First-principles data

SnGa4Sb2Te (I-42m, No. 121) by Hartree-Fock -> atomic volume 31.0 Å³ per atom
ZnMg2O3 (Cmcm, No. 63) by PBEsol -> atomic volume 9.5 Å³ per atom